Q: What does PET-OMat-S (machine-learned potential) give for WTaIr2Co4 in Amm2?
A: The K_0 is 268 GPa.